Calculated properties

| compound | symmetry | system | functional | result |
|---|---|---|---|---|
| BaGaAlTe4 | P4/nbm | - | r2SCAN+D3(BJ)-ATM | hole mass (harmonic mean over directions) 0.653 m_e |
| SnZn3Se3Te | R3m | - | DFT (LDA) | volume 26 Å³ per atom |
| Mg2ZnO3 | Immm | - | DFT (LDA) | theoretical smallest direct gap 3.580 eV |
| Be2Al2Si2P5N | P1 | -1.2% uniaxial strain along [100] | WC | theoretical band gap 0.8 eV |